Calculated properties

1. In2CS (P3m1), (11-20) surface, 5.7 Å film: HSE03 electron affinity 4.28 eV
2. 3R-MoS2 (R3m), sheet, 5 layers: HSE06@PBE (remark: doubtful) electron affinity 3.85 eV [experiment: MoS2 (P63/mmc): electron affinity = 4 eV]